Computed values

HSE06 predicts that the (100) surface of MgLaPd2Al (space group P4/nmm) (8.5 Å film) (remark: doubtful: it includes the strain energy of another functional's geometry) has a surface energy γ of 1.05 J m-2.

HSE06 predicts that the (010) facet of Cu$_2$CdSiS$_3$Se (space group Cm) (t$_{film}$ = 15.5 Å) has a surface energy γ of 0.48 J m-2.

HSEsol predicts that the (001) facet of CdSe (space group P4$_2$/mnm) (t$_{film}$ = 8.6 Å) (remark: doubtful: it includes the strain energy of another functional's geometry) has a surface energy γ of 0.37 J m-2.

LDA gives the (010) facet of Cs$_2$Al$_2$P$_2$S (space group C2/m) (t$_{film}$ = 9.9 Å) (remark: doubtful: it includes the strain energy of another functional's geometry) a surface energy γ of 0.56 J m-2.

PBEsol predicts that Cs2IrCl4Br2 (100) (space group I4/mmm) (7.4 Å slab) has a surface energy γ of 0.12 J m-2.

PBEsol+D3(BJ) predicts that the (110) surface of K2LiInAs2 (space group Cmce) (4.9 Å film) (remark: doubtful: it includes the strain energy of another functional's geometry) has a surface energy γ of 0.76 J m-2.

SevenNet-0 (machine-learned potential) predicts that the (100) facet of HfNbSn (space group I4/mmm) (t$_{film}$ = 4.0 Å) has a surface energy γ of 1.63 J m-2.

PET-OMat-S (machine-learned potential) gives the (100) facet of Sr$_2$CuWO$_6$ (space group I4/m) (t$_{film}$ = 5.4 Å) a surface energy γ of 0.72 J m-2.

HSE06 predicts that the (100) surface of LuBiO3 (space group Pnma) (12.2 Å film) has a surface energy γ of 0.86 J m-2.

HSE06 gives the (11$\bar{2}$0) facet of CoNi$_4$Cu$_3$ (space group P3m1) (t$_{film}$ = 6.2 Å) (remark: doubtful: it includes the strain energy of another functional's geometry) a surface energy γ of 1.61 J m-2.

SOGGA predicts that the (10$\bar{1}$0) facet of YPt$_2$Sn (space group P6$_3$/mmc) (t$_{film}$ = 3.9 Å) (remark: doubtful: it includes the strain energy of another functional's geometry) has a surface energy γ of 1.95 J m-2.

PBEsol predicts that the (010) facet of MgPb$_2$SSe$_2$ (space group Imm2) (t$_{film}$ = 5.9 Å) has a surface energy γ of 0.17 J m-2.